Computed values

LAK on r2SCAN geometries predicts that a Zn atom (bonded to 5 O; 2.93 Å from the defect) at interstitial H (charge -1; as a hydroxyl; nearest metals Zn at 2.4 Å, In at 2.5 Å, Zn at 2.5 Å, Zn at 2.9 Å and Ga at 3.1 Å) in low-density amorphous InGaZnO4 (4.75 g/cm³) (remark: such values missed their lab check; a learned potential made the glass; metals trap two of the electrons, and in HSE06 such forms are almost never as stable as charge +1) has a quadrupole coupling C_Q of ⁶⁷Zn of -22.0 MHz.